Calculated properties

Formula	Space group	Case	experiment	Theory	Result
L12 Pd3La	Pm-3m	-3.6% biaxial strain in the (001) plane	-	DFT (PBEsol)	density 11.02 g/cm³; mean distance to the nearest neighbour 2.829 Å; shortest distance from Pd to its first shell of neighbours 2.829 Å; longest distance from Pd to its first shell of neighbours 2.941 Å; strain normal to the (001) plane 3.850 %
ZnPb2Se2Te	I4/mmm	-	-	r2SCAN meta-GGA	density 7.664 g/cm³; mean distance to the nearest neighbour 2.818 Å; lattice constant a 4.294 Å; lattice constant c 17.98 Å; mean distance from the Zn site to its 6 nearest neighbours 2.893 Å
Pt2ZrSi2	I4/mmm	-	-	DFT (PBEsol)	density 11.30 g/cm³; mean distance to the nearest neighbour 2.472 Å; lattice constant a 3.937 Å; lattice constant c 10.19 Å; mean distance from the Pt site to its 4 nearest neighbours 2.428 Å
Ga2Sr	P6/mmm	-	a = 4.344, c = 4.732 Å (AlB2 type)	r2SCAN meta-GGA	density 4.892 g/cm³; mean distance to the nearest neighbour 2.812 Å; lattice constant a 4.318 Å; lattice constant c 4.774 Å; mean distance from the Sr site to its 12 nearest neighbours 3.451 Å